Q: What does GGA-PBEsol give for interfacial C in the Mo(110)/N-TiN(111) coincidence interface (N-terminated TiN) (one solute atom per 0.98 nm², with TiN strained 0.2% and -2.7% to fit a 14:13 surface-cell match at 0.8° rotation) (remark: not checked against measurements; an idealized interface, with no sites tried inside the TiN)?
A: The minimum segregation energy over all sites, relative to an interstitial site in bulk Mo (negative if bound) is -1.58 eV.

Task: estimate the scalar-relativistic LDA result for the isolated neutral Na–P diatomic system (lowest-energy state found, zero impact parameter, as a function of c.m. collision energy) (remark: not checked against measurements).
Answer: r_min at 1000 eV 0.362 Å and r_min at 3000 eV 0.2228 Å

Task: estimate the transition-state theory on rev-vdW-DF2//r2SCAN+rVV10 result for the reaction Hf(NMe2)4 → HfC8H24N4(H)* (in which the surface's O-H bond parts, with what it took from the surface in brackets; Hf(NMe2)4 = tetrakis(dimethylamido)hafnium) at a full inhibitor layer of butylamine (bound by BuNH2 + OH* → C4H10N* + H2O; 4.2 per nm²) on amorphous HfO2 with 6.7 OH per nm² (1.19 nm² cell, gas at 10 Pa) (remark: not checked against measurements; an unconfirmed saddle; one patch of a glass that a learned potential made; with estimated vibrations).
Answer: Arrhenius activation energy of the reaction from the adsorbed state at 250 °C 1.07 eV, log10 of the forward rate constant from the adsorbed state (s⁻¹) at 250 °C -0.4 and log10(forward TOF / s⁻¹) at 250 °C, without the back reaction -13.4

Q: What does harmonic transition-state theory on rev-vdW-DF2 give for the reaction Ni(CH2CHCH2)* → Ni* + CH2CHCH2* on Si-terminated NiSi2(111) (remark: this method missed its lab check on barriers; the saddle is mainly another motion than the bond's breaking)?
A: The log10 of the forward rate constant in s⁻¹ at 200 °C is 3.4, the log10 of the forward rate constant in s⁻¹ at 300 °C is 5.0, the log10 of the forward rate constant in s⁻¹ at 400 °C is 6.1 and the log10 of the reverse rate coefficient in s⁻¹ per surface site at 300 °C, for unit coverages of the reacting species is 8.3.